{"formula": "vacancy-compensated Ca-doped Pca2₁ HfO₂, Ca on 3.12% of cation sites and vacancies on 1.56% of O sites", "case": "film orientation (111), -2% biaxial strain, Hf₃₁CaO₆₃ simulation cell, one quasi-random structure", "xc": "LDA", "remark": "not checked against measurements", "lattice constant a [Å]": 5.141, "lattice constant b [Å]": 4.949, "lattice constant c [Å]": 4.986}